| Compound | Symmetry | System | expt. | Theory | Remark | Result |
|---|---|---|---|---|---|---|
| TaFeAs | F-43m | (100) surface, spin-restricted | - | DFT (r2SCAN) | - | surface formation energy 2.82 J/m2 |
| Cu<sub>3</sub>NiPd<sub>2</sub>O<sub>6</sub> | Pmna | temperature: 300, mass of: Pd, mass: 60.0 | - | Boltzmann equation in r²SCAN, with Pd's mass set to 60 | without scattering by spins | r2SCAN lattice thermal conductivity κ<sub>lat</sub> in the b direction at room temperature from the Boltzmann transport equation with one element's mass altered 39.96 W/m-K; lattice thermal conductivity along the c axis at room temperature (BTE, r2SCAN, one element's mass modified) 51.33 W/m-K |
| chalcopyrite ZnGeAs<sub>2</sub> | - | - | band gap 1.15 eV | DD-RSH-CAM with spin-orbit coupling | - | calculated energy band gap 1.18 eV |
| BaLaPd<sub>2</sub>O<sub>4</sub> | P4/mmm | - | - | r²SCAN, for the best-conducting or the mean polarisation | - | ħω at interband Im ε = 1 (best-conducting or mean polarization) 1.46 eV; lowest plasmon excitation energy (polarization-averaged or polarized along the best-conducting direction) 1.53 eV |
| Ba2Si5N8 | Pmn21 | (001) surface | - | DFT (r2SCAN) | may be polar | surface formation energy 2.02 J/m2 |
| Hf<sub>2</sub>Zr<sub>2</sub>Os<sub>2</sub>PdPtSb<sub>4</sub> | C2 | - | - | r²SCAN with the gap of HSE06, with independent particles | - | extinction coefficient κ of the film at a wavelength of 365 nm 2.77; Re(ñ) of the film at 365 nm 4.09 |
| Tl<sub>4</sub>Al<sub>3</sub>Si<sub>3</sub>O<sub>12</sub>F | P-43n | temperature: 300 | - | hybrid DFT (HSE06) | - | lattice thermal cond. κ<sub>latt</sub> ∥ c (T = 300 K, HSE06, Boltzmann eq.) 1.58 W/m-K |
| SrW<sub>6</sub>Br<sub>6</sub>Cl<sub>8</sub> | R-3 | - | - | DFT (r2SCAN) | - | net spin moment 0.00 μ_B/atom |
| AsTeBr | R3m | - | - | HSE06+D3 | - | high-frequency dielectric constant 11.79; frequency of the softest optical mode at the Brillouin-zone center 84 1/cm; highest zone-centre vibrational frequency including the LO shift 256 1/cm |
| AgAuAs<sub>2</sub>Te<sub>2</sub> | C2 | - | - | r²SCAN+rVV10 | - | G-modulus 20 GPa; Young's modulus of elasticity 49 GPa |
| Sr<sub>2</sub>AgInAsPH<sub>2</sub> | R3m | - | - | DFT (r2SCAN) | - | mass density 4.78 g/cm³; energy above the convex hull of competing phases 78 meV/atom; cohesive energy E<sub>c</sub> 3.11 eV atom⁻¹ |
| TiWO<sub>5</sub> | Cm | - | - | r²SCAN+U | - | G-modulus 55 GPa; Young's modulus of elasticity 146 GPa |
| MgZn4Se5 | P3m1 | - | - | DFT (r2SCAN) | - | enthalpy of formation -0.96 eV atom⁻¹ |
| LiFePtO<sub>4</sub> | Imma | (001) surface | - | DFT (r2SCAN) | - | surface formation energy 1.25 J/m2 |
| Cs<sub>2</sub>AgSbTe<sub>4</sub> | Fddd | - | - | r²SCAN+rVV10 | - | K<sub>0</sub> 12 GPa |
| MgSc<sub>4</sub>Te<sub>4</sub>Se | R3m | - | - | r²SCAN+rVV10 | - | K<sub>0</sub> 67 GPa |
| half-Heusler TiRhBi | - | - | - | DFT (r2SCAN) | - | net spin moment 0.00 μ_B/atom |
| Fe<sub>5</sub>AlSi<sub>4</sub> | P4/mmm | - | - | DFT (r2SCAN) | - | phonon-limited resistivity at room temperature along the most conductive direction (r2SCAN, with any spin-orbit correction) 3.79 uOhm cm |
| Ta2Ru4CuGe | P4/mmm | - | - | DFT (r2SCAN) | - | mean atomic volume 14.4 Å3/atom |
| NiAl<sub>2</sub> | Fm-3m | - | - | DFT (r2SCAN) | - | mass density 4.18 g/cm³; energy above the convex hull of competing phases 90 meV/atom; cohesive energy E<sub>c</sub> 4.39 eV atom⁻¹; density of states at the Fermi level 0.42 per eV per atom |
| ZnBe<sub>2</sub>Se<sub>3</sub> | I-4m2 | temperature: 300, grain: 20 | - | r²SCAN+rVV10 | - | lattice contribution to the c-axis thermal conductivity at room temperature from Boltzmann transport theory at the r2SCAN level 14.97 W/m-K |
| Ca<sub>2</sub>TiO<sub>3</sub> | Immm | - | - | DFT (r2SCAN) | - | K<sub>0</sub> 120 GPa |
| Tl2Pb2O3 | C2/c | - | - | HSE06 with spin-orbit coupling | - | calculated energy band gap 1.90 eV |
| MgBeSe<sub>2</sub> | I-42d | - | - | hybrid DFT (HSE06) | - | calculated minimum direct band gap 3.65 eV; calculated band gap with SOC 3.52 eV |
| Sc17CO6N10 | C2/m | - | - | DFT (r2SCAN) | - | energy above the convex hull of competing phases 2 meV/atom; cohesive energy E<sub>c</sub> 6.70 eV atom⁻¹; density of states at the Fermi level 0.19 per eV per atom |
| Si(CN2)2 | Pn-3m | (221) surface | - | r²SCAN+rVV10 | may be polar | surface formation energy 1.32 J/m2 |
| ScZr<sub>4</sub>Os<sub>5</sub> | C2/m | (30-1) surface | - | DFT (r2SCAN) | - | surface formation energy 2.68 J/m2 |
| AuSiAs | R3m | - | - | HSE06+D3 | - | ε(0) 11.3 |
| ZrMoC2 | R-3m | - | - | DFT-PBEsol | - | mean atomic volume 11.2 Å3/atom |
| Sc<sub>3</sub>Se<sub>4</sub> | Cmmm | - | - | DFT (r2SCAN) | - | mean atomic volume 22.8 Å3/atom |
| Ca3InTe4 | Pm-3m | (310) surface | - | DFT (r2SCAN) | - | surface formation energy 0.42 J/m2 |
| LaZn<sub>10</sub>Al | I4<sub>1</sub>/amd | (211) surface | - | DFT (r2SCAN) | - | surface formation energy 1.10 J/m2 |